Computed values

Ba4Nb2TeO12 (space group R3m, rhombohedral), at 300 K; r²SCAN; lattice thermal conductivity κL 2.3 W/m-K; lattice thermal conductivity κl in the absence of isotopic disorder 2.3 W/m-K; lattice thermal conductivity at a grain size of 100 nm 1.8 W/m-K; phonon thermal diffusivity 1.0 mm²/s; heat capacity at constant volume (Cv) 2.30 MJ/(m³ K); specific-heat-weighted anharmonic phonon linewidth in percent of frequency 2.4
orthorhombic barium silicide, at 600 K; r²SCAN; κ_lat (a axis) 0.70 W/m-K; κL along b 0.84 W/m-K; c-axis phonon thermal conductivity kph 0.78 W/m-K
CuAlGeSe4 (space group I-4, tetragonal), at 300 K; r²SCAN; lattice thermal conductivity κL 7.0 W/m-K; lattice thermal conductivity κl in the absence of isotopic disorder 7.1 W/m-K; lattice thermal conductivity at a grain size of 100 nm 3.3 W/m-K; phonon thermal diffusivity 4.3 mm²/s; heat capacity at constant volume (Cv) 1.64 MJ/(m³ K); specific-heat-weighted anharmonic phonon linewidth in percent of frequency 1.4
Na2PtC2 (space group P-3m1), at 600 K; r²SCAN; lattice thermal conductivity κL 4.2 W/m-K; lattice thermal conductivity κl in the absence of isotopic disorder 4.2 W/m-K; lattice thermal conductivity at a grain size of 100 nm 3.5 W/m-K; phonon thermal diffusivity 2.0 mm²/s; heat capacity at constant volume (Cv) 2.09 MJ/(m³ K); specific-heat-weighted anharmonic phonon linewidth in percent of frequency 7.5